First-principles data

IrInO4 (#14) by r²SCAN -> computed VBM–CBM gap 0.00 eV
Sr3Bi2O (#63) by HISS -> computed VBM–CBM gap 0.00 eV
Pt2Ag3 (#139) by r²SCAN -> computed VBM–CBM gap 0.00 eV
BaCa2P2 (#164) by r2SCAN+D3(BJ)-ATM+SOC -> computed VBM–CBM gap 1.81 eV
RhIn2 (#189), (10-10) surface plane, 6.4 Å film by HSE06 -> computed VBM–CBM gap 0.00 eV
boron monoselenide (BSe) (#166) by HSE06+D3(BJ) -> computed VBM–CBM gap 2.67 eV
Ba3Si2As4 (C2/c), (001) surface, 12.9 Å film by HSE06 -> computed VBM–CBM gap 1.39 eV
Sr3Cr2O8 (C2), (100) surface, 12.9 Å film by HSE06 (remark: doubtful: the run may have ended in a false, metastable or unconverged electronic or spin state) -> computed VBM–CBM gap 0.00 eV
In2Te (#12), (1 1 0) surface plane, 8.2 Å film by HSE06 -> computed VBM–CBM gap 0.41 eV
In4GaP4As (#44), (0 1 0) surface plane, 8.2 Å film by HISS -> computed VBM–CBM gap 1.96 eV
RuIr3 (#123) by r²SCAN -> computed VBM–CBM gap 0.00 eV
Sr5Sn2 (#15), (0 0 1) surface plane, 8.4 Å film by HSE06 -> computed VBM–CBM gap 0.26 eV
La2AsTe (#123), (1 1 0) surface plane, 12.5 Å film by AM05 -> computed VBM–CBM gap 0.00 eV
ZrAuGa (#62), (1 1 0) surface plane, 6.9 Å film by HSEsol+SOC -> computed VBM–CBM gap 0.00 eV
Zr3Co2PdAl3 (#189), (10-10) surface plane, 6.0 Å film by LDA -> computed VBM–CBM gap 0.00 eV
InAlTe3 (#14), (0 0 1) surface plane, 11.1 Å film by r2SCAN+D4 -> computed VBM–CBM gap 1.23 eV